According to r2SCAN+D4, beta-hafnium chloronitride has a conduction-band effective mass of 0.89 m_e.